Simulation summary

Ga1 In1 O2 (R-3m, #166) by DFT-r2SCAN => states at the Fermi level 0.017 per eV per atom
BaPd2AgIn4 (R-3m) by DFT-r2SCAN => states at the Fermi level 0.41 per eV per atom
Ca1 Cu7 O12 (Im-3, #204) by DFT-r2SCAN => states at the Fermi level 0.41 per eV per atom
Mo2 Pt5 Rh1 (Amm2, #38) by DFT-r2SCAN => states at the Fermi level 0.66 per eV per atom
Mg1 Ni1 Pt2 Ti2 Zn2 (P-4m2, #115) by DFT-r2SCAN => states at the Fermi level 0.28 per eV per atom
Co1 In5 Sc1 (P4/mmm, #123) by DFT-r2SCAN => states at the Fermi level 0.36 per eV per atom
B2 Co5 Nb2 Zn1 (P4/mbm, #127) by DFT-r2SCAN => states at the Fermi level 0.58 per eV per atom
La4 N1 P1 Se2 (P2/m, #10) by r2SCAN+rVV10 => states at the Fermi level 0.37 per eV per atom
C1 Fe1 Mg1 Rh2 (P4/mmm, #123) by DFT-r2SCAN => states at the Fermi level 0.83 per eV per atom
Hf2 Ir5 Sn1 (Pbam, #55) by DFT-r2SCAN => states at the Fermi level 0.34 per eV per atom
Hf3Ir2Au3 (P-62m) by DFT-r2SCAN => states at the Fermi level 0.47 per eV per atom
Cu1 Ir5 Zn6 (Cmmm, #65) by DFT-r2SCAN => states at the Fermi level 0.49 per eV per atom